Simulation summary

Formula  Symmetry  Case  Theory  Result
cubic C<sub>4</sub>HfTa<sub>3</sub>  Pm-3m, No. 221  lattice fixed to that of Ta<sub>3</sub>NbC<sub>4</sub>  DFT-LDA  average DOS within approximately ±0.2 eV of the Fermi level 0.281 states/eV per atom
TaNbV4  F-43m  on the lattice of TaNbCr4  WC  average DOS within approximately ±0.2 eV of the Fermi level 1.339 states/eV per atom
tetragonal AuHf<sub>2</sub>  I4/mmm, No. 139  -0.75% biaxial strain parallel to (001)  DFT-LDA  average DOS within approximately ±0.2 eV of the Fermi level 0.380 states/eV per atom; Fermi-surface average of v<sub>F</sub> 4.983 10⁵ m/s
tetragonal InLiO  P4/mmm, No. 123  external pressure of 7.5 GPa  MS2  average DOS within approximately ±0.2 eV of the Fermi level 0.135 states/eV per atom